Computed values

β-Si3N4(0001) with surface group densities of 6.0 nm⁻² (OH) and 6.0 nm⁻² (NH), HfCl4 adsorbed on a full inhibitor layer of bis(dimethylamino)dimethylsilane (bound by SiMe2(NMe2)2 + H* → SiC4H12N* + C2H7N; 2.0 per nm²), less one molecule per cell,, simulation cell cross-section 1.50 nm²; rev-vdW-DF2//r²SCAN+rVV10 (remark: not checked against measurements; includes a rearrangement of the surface; the slab has a lower form); E_ads of the molecule (negative = bound) -1.44 eV
methyl-functionalized amorphous SiO2 (model of SiOCH) with 2.8 Si-CH3/nm² and 1.4 OH/nm², bis(ethylcyclopentadienyl)ruthenium adsorbed on a full inhibitor layer of 1,3-dimethylimidazol-2-ylidene (bound by IMe + H* → C5H9N2*; 0.7 per nm²), simulation cell cross-section 1.45 nm²; ωB97M-V//r²SCAN+rVV10 (remark: not checked against measurements; one patch of a glass that a learned potential made; the slab may have a lower form); E_ads of the molecule (negative = bound) -0.98 eV
bare Cu(111), bis(ethylcyclopentadienyl)ruthenium adsorbed on a full inhibitor layer of hexafluoroacetylacetone (enol) (bound by Hhfac → C5HO2F6* + ½ H2; 2.7 per nm²), less one molecule per cell,, 1.48 nm² cell; r²SCAN+rVV10 (remark: not checked against measurements; the inhibitors move aside, over an unknown barrier); E_ads of the molecule (negative = bound) -1.43 eV
amorphous HfO2 with 6.7 OH/nm², (cyclopentadienyl)tris(dimethylamido)hafnium adsorbed on a full inhibitor layer of (dimethylamino)trimethylsilane (bound by SiMe3(NMe2) + H* → SiC3H9* + C2H7N; 2.5 per nm²), less one molecule per cell,, simulation cell cross-section 1.19 nm²; ωB97M-V//r²SCAN+rVV10 (remark: not checked against measurements; one patch of a glass that a learned potential made); E_ads of the molecule (negative = bound) -1.29 eV
amorphous Al2O3 with 7.2 OH per nm², 1,3-dimethylimidazol-2-ylidene adsorbed, 1.11 nm² cell; HSE06-D3(BJ)//r²SCAN+rVV10 (remark: not checked against measurements; one patch of a glass that a learned potential made; the slab has a lower form); E_ads of the molecule (negative = bound) -1.88 eV
hydroxylated monoclinic ZrO2(-111) with 4.5 bridging OH nm⁻², MoCl5 adsorbed on a full inhibitor layer of acetic acid (bound by AcOH + OH* → C2H3O2* + H2O; 4.5 per nm²), less one molecule per cell,, simulation cell cross-section 1.33 nm²; r²SCAN+rVV10 (remark: not checked against measurements); E_ads of the molecule (negative = bound) -0.99 eV
bare ruthenium(0001), (cyclopentadienyl)tris(dimethylamido)hafnium adsorbed on a full inhibitor layer of trimethylamine (bound by NMe3 → C3H8N* + ½ H2; 3.2 per nm²), less one molecule per cell,, simulation cell cross-section 1.57 nm²; optB88-vdW//r²SCAN+rVV10 (remark: not checked against measurements); E_ads of the molecule (negative = bound) -1.19 eV
amorphous InGaZnO4 with 6.9 OH per nm², tetrakis(dimethylamido)hafnium adsorbed on a full inhibitor layer of (dimethylamino)trimethylsilane (bound by SiMe3(NMe2) + H* → SiC3H9* + C2H7N; 3.4 per nm²), 1.16 nm² cell; HSE06-D3(BJ)//r²SCAN+rVV10 (remark: not checked against measurements; one patch of a glass that a learned potential made; the slab has a lower form); E_ads of the molecule (negative = bound) -0.68 eV
bare W(110), MoO2Cl2 adsorbed on a full inhibitor layer of acetic acid (bound by AcOH → C2H3O2* + ½ H2; 7.4 per nm²), less one molecule per cell,, 1.48 nm² cell; optB88-vdW//r²SCAN+rVV10 (remark: not checked against measurements; the inhibitors move aside, over an unknown barrier); E_ads of the molecule (negative = bound) -1.19 eV
bare molybdenum(110), dicarbonyl(methylcyclopentadienyl)(nitrosyl)molybdenum adsorbed, simulation cell cross-section 1.12 nm²; optB88-vdW//r²SCAN+rVV10 (remark: not checked against measurements; the adsorbed molecule has a nearly broken bond); E_ads of the molecule (negative = bound) -5.97 eV
NH-covered TiN(111) with one group on every site that the next nitrogen layer would occupy, Mo(CO)6 adsorbed, simulation cell cross-section 0.93 nm²; RPBE//r²SCAN+rVV10 (remark: not checked against measurements); E_ads of the molecule (negative = bound) 0.22 eV
Cu native-oxide surrogate, Cu2O(100) with 5.6 bridging OH per square nanometer, butanal adsorbed, simulation cell cross-section 1.43 nm²; rev-vdW-DF2//r²SCAN+rVV10 (remark: not checked against measurements); E_ads of the molecule (negative = bound) -0.63 eV